{"compound": "InGa5AlSb7", "space_group": "P1", "system": "middle pair", "method": "CAM-B3LYP+SOC", "calculated widest DOS gap near the Fermi level E_F [eV]": 2.751, "calculated E_gap (HOMO-LUMO) [eV]": 2.751}
{"compound": "Ta4Rh5", "system": "(100) surface slab, film thickness ~8 Å, {110}-oriented with respect to the parent cubic axes, Cu in place of the outermost Rh", "method": "PBEsol", "calculated band-gap energy [eV]": 0.0}
{"compound": "Pt2Co3Rh5Ni6", "space_group": "Fmm2", "method": "SevenNet-0 (machine-learned potential)", "ΔE_f [eV atom⁻¹]": 0.1}
{"compound": "InGaAl5P7", "space_group": "R3m", "system": "neutral Al vacancy (site 2 of 5), 42-atom host supercell, chemical potentials taken from the elemental phases", "method": "r2SCAN", "energy of formation [eV]": 3.8}
{"compound": "Ga4Al3P7", "space_group": "Imm2", "system": "neutral Al vacancy (site 2 of 2), calculated in a cell of 28 atoms", "method": "LDA", "remark": "doubtful: the moment doesn't fit the electron count, so bands are partly filled on this k-mesh", "cell spin magnetic moment [μ_B]": 1.119, "maximum local spin moment [μ_B]": 0.141}
{"compound": "Sc2InN", "space_group": "Cmcm", "system": "neutral N vacancy, calculated in a cell of 32 atoms", "method": "r2SCAN", "mean radial shift ⟨Δr⟩ of the defect's first neighbours (negative if inward) [Å]": 0.089, "maximum atomic displacement in the host lattice [Å]": 0.133}
{"compound": "LaScGa6", "space_group": "P4/mmm", "system": "In substituting for Ga (next to 8 Ga and 4 La), 1 in 24", "method": "HSE06", "density of electronic states g(E) within roughly 0.4 eV on either side of the Fermi level [states/eV per atom]": 0.368}
{"compound": "Nb4Ir5Zn", "space_group": "P4/mmm", "system": "(1 1 0) face, 8.1 Å slab", "method": "r2SCAN", "density of electronic states g(E) within roughly 0.2 eV on either side of the Fermi level [states/eV per atom]": 0.838}
{"compound": "Hf2Ru6C", "space_group": "Fm-3m", "system": "(111) surface, 18.3 Å film", "method": "MS1", "work function Φ [eV]": 4.7}
{"compound": "NbSi7C8", "space_group": "P-4m2", "system": "In-on-Si substitution (site 3 of 3), 1 of 14 replaced", "method": "r²SCAN+SOC", "density of electronic states g(E) within roughly 0.4 eV on either side of the Fermi level [states/eV per atom]": 0.197}
{"compound": "Cd2Hg5Te7", "space_group": "I-4m2", "system": "neutral Hg vacancy (site 3 of 3), 28-atom host supercell, chemical potentials taken from the elemental phases", "method": "r2SCAN", "energy of formation [eV]": 1.8}
{"compound": "Mn3GaVSe8", "space_group": "R3m", "method": "PBEsol", "remark": "doubtful", "density of electronic states g(E) within roughly 0.4 eV on either side of the Fermi level [states/eV per atom]": 0.481, "spin polarization ratio near the Fermi energy [%]": -23.49, "maximum local spin moment [μ_B]": 2.271}
{"compound": "MnSb2", "space_group": "Pa-3", "system": "(1 1 1) face, 11.2 Å slab", "method": "HSE06", "net magnetization [μ_B/atom]": 1.1}
{"compound": "HfTe2Cl2", "space_group": "C2/m", "system": "(1 1 0) face, 10.7 Å slab", "method": "HSE06", "calculated band-gap energy [eV]": 0.0}
{"compound": "SnPb2TeO4Br2", "space_group": "Amm2", "method": "rVV10", "remark": "doubtful: it includes the strain energy of another functional's geometry", "excess enthalpy over a mechanical mixture of Amm2 Pb3TeO4Br2 and Amm2 Sn3TeO4Br2 [meV per atom]": -18.62}
{"compound": "TlIn5S6", "space_group": "P2_1/m", "system": "Zn-on-Tl substitution, 1 of 4 replaced", "method": "HSE06", "calculated widest DOS gap near the Fermi level E_F [eV]": 1.513, "calculated E_gap (HOMO-LUMO) [eV]": 0.000}
{"compound": "Hf2PtSe3Te3", "space_group": "Cm", "system": "2D form, 1 monolayer", "method": "r²SCAN+D3(BJ)+SOC", "remark": "doubtful: the cells may differ in a second way, such as a distortion that only some of them made, so their differences needn't come from the stated change", "conduction band minimum below the vacuum level [eV]": 4.4}
{"compound": "Si2Se", "space_group": "Cmcm", "system": "2D form, 1 monolayer", "method": "r²SCAN+rVV10", "cleavage energy E_cl [J m-2]": 0.3}
{"compound": "TaRhCo4", "space_group": "F-43m", "system": "Mo-on-Ta substitution, 1 of 4 replaced", "method": "optB86b-vdW", "remark": "doubtful: it includes the strain energy of another functional's geometry", "energy of substitution [eV]": 1.1}
{"compound": "CrRu3", "space_group": "P-6m2", "system": "(11-20) surface, 6.7 Å film", "method": "HSE06", "remark": "doubtful", "density of electronic states g(E) within roughly 0.2 eV on either side of the Fermi level [states/eV per atom]": 0.713}
{"compound": "TiCrAs", "space_group": "P-62m", "system": "(10-10) face, 17.0 Å slab", "method": "r2SCAN", "remark": "doubtful", "work function Φ [eV]": 4.1}
{"compound": "ZrV4Mo", "space_group": "F-43m", "method": "PBEsol", "density of electronic states g(E) within roughly 0.4 eV on either side of the Fermi level [states/eV per atom]": 1.274}
{"compound": "MgCd2Hg2S5", "space_group": "I-4m2", "method": "PET-OMat-S (machine-learned potential)", "ΔE_f [eV atom⁻¹]": -0.6}
{"compound": "Hf3CuGa3", "space_group": "C2/m", "system": "Ta substituting for Hf (9-fold site), 1 in 18", "method": "PBEsol", "energy of substitution [eV]": 0.9}